First-principles data

With hybrid DFT (HSE06), we obtain for ZnGa2SiN4 (No. 25) a theoretical band gap of 2.41 eV.

Calculations on Ti2NbSi3 (No. 187) with DFT (PBEsol) yield a theoretical band gap of 0.00 eV.

With DFT (PBEsol), we obtain for AgZn2AlO4 (No. 121) a theoretical band gap of 0.21 eV.

With r2SCAN0+SOC, we obtain for MgPbSn2Te4 (No. 10) a theoretical band gap of 0.61 eV.